compound; space group; case; theory; result; observed
N5 Ta1 Ti4; No. 12; no spin; r2SCAN; "density 7.54 g cm⁻³; cohesion energy 6.84 eV/atom; N(EF) 0.431 per eV per atom"; -
Cu2 O5 Si2; No. 37; -; HSE06; net magnetization 0.00 μB per atom; -
B6 O12 Sn1 Tl2; No. 148; (0001) slab; DD-RSH-CAM, as a correction to r²SCAN; electron affinity χ calculated with DD-RSH-CAM 0.00 eV; -
rutile tin(IV) oxide; No. 136; -; HSE06; computed band gap Eg 2.84 eV; band gap 3.59 eV (rutile, direct forbidden)
Mn2Os3Si; I4/mmm; (100) surface; r2SCAN; γ_surf 2.68 J m-2; -
Al1 Ba1 In3 Te7; No. 7; -; r²SCAN+rVV10; average volume per atom 36.1 Å³ per atom; -
Ca4 Mn3 Nb4 O24 Sn1 Y4; No. 1; -; r2SCAN; "largest atomic magnetic moment 4.15 Bohr magnetons; volume magnetization μ0M 0.00 T; FM stabilisation energy against the most favourable competing order -7 meV per magnetic atom"; -
half-Heusler HfPdSn; -; -; r2SCAN; "G-modulus 65 GPa; Young modulus 167 GPa"; -
LiBa3BiTe2; Cmce; (100) surface; r²SCAN+rVV10; γ_surf 0.37 J m-2; -
Ba1 F1 Li1 Te1; No. 129; -; HSE06; "computed minimum direct band gap 3.38 eV; computed energy gap including spin-orbit interaction 3.09 eV; density 4.88 g cm⁻³; formation energy ΔEcp relative to the most competing phases 56 meV/atom"; -
Ca1 La1 Si2; No. 38; -; r2SCAN; net magnetization 0.00 μB per atom; -
Ni1 Pt2 Te3; No. 12; -; r2SCAN; "density 9.72 g cm⁻³; formation energy ΔEcp relative to the most competing phases 136 meV/atom; cohesion energy 4.02 eV/atom; N(EF) 0.56 per eV per atom"; -
UBC (uranium boron carbide); No. 141; -; r2SCAN; computed band gap Eg 0.00 eV; -
AlBO3; C2/c; -; r²SCAN+rVV10; net magnetization 0.00 μB per atom; -
Cs6Zn2O5; Cm; -; r²SCAN+rVV10; net magnetization 0.00 μB per atom; -
La2Tm3Ru2; I4/mmm; -; r2SCAN; E_form -0.32 eV/atom; -
O6 Sb1 Sr2 V1; No. 36; (130) slab; r2SCAN; ionization energy 4.53 eV; -
Mg2 O5 Sc2; No. 166; -; r²SCAN+rVV10; "G-modulus 59 GPa; Young modulus 147 GPa"; -
Ca1 Ir2 Nb2; No. 139; (103) slab; r2SCAN; electron work function 3.39 eV; -
Cu1 Ge1 O4 Zn1; No. 91; -; HSE06; net magnetization 0.00 μB per atom; -
Al1 Nb1 Pt1; No. 216; -; HSE06; computed band gap Eg 0.68 eV; -
Rb2SnTe4; P-1; -; r²SCAN+rVV10; average volume per atom 41.9 Å³ per atom; -
Ca5Pd24Ag3; Cmm2; -; r2SCAN; net magnetization 0.00 μB per atom; -
B1 Si3 Ta3 V2; No. 193; single copper impurity atom; LDA; "dilute heat of solution of Cu 0.51 eV; enthalpy of solution of Cu at saturation 0.53 eV; misfit volume of Cu -0.1 Å^3; solution enthalpy difference (at saturation minus from the element) 0.03 eV"; -